Computed values

formula & system & functional & remark & effective coordination number in cation layer 7, counted from the positively polarized surface & effective coordination number in cation layer 8, counted from the positively polarized surface \\
\hline
a free-standing (011) film of 8 cation layers cut from polar orthorhombic (Pca21) HfO2 & polar axis c, with 3 HCl taken up on each face per 37 Å² cell & r2SCAN+rVV10 & not checked against measurements; it may have no barrier to the lower form; only metastable & 6.7 & 6.3 \\